First-principles data

Q: What does harmonic transition-state theory on rev-vdW-DF2 give for CH2CHCH2* → CH2CCH2* + H* on the Ni-terminated δ-Ni2Si(100) surface (b < a < c setting) with 1.9 Cl/nm² preadsorbed (1.05 nm² cell) (remark: this method missed its lab check on clean surfaces' barriers)?
A: The log10 of the rate constant of the forward reaction in s⁻¹ at 200 °C is 1.3, the log10 of the rate constant of the forward reaction in s⁻¹ at 300 °C is 3.3 and the log10 of the rate constant of the forward reaction in s⁻¹ at 400 °C is 4.8.

Q: What does harmonic transition-state theory on r2SCAN+rVV10//rev-vdW-DF2 give for the decomposition of surface-bound CH3CH2I to surface-bound CH3CHI and H on Ir(111) with 11.6 coadsorbed F atoms per nm² (1.03 nm² cell) (remark: the same calculation in rev-vdW-DF2 missed its lab check on clean surfaces' barriers)?
A: The log10 of the rate constant of the forward reaction in s⁻¹ at 200 °C is 5.4, the log10 of the rate constant of the forward reaction in s⁻¹ at 300 °C is 6.5, the log10 of the rate constant of the forward reaction in s⁻¹ at 400 °C is 7.3 and the log10 of the reverse reaction rate per site in s⁻¹ at unit coverages and 300 °C is 4.2.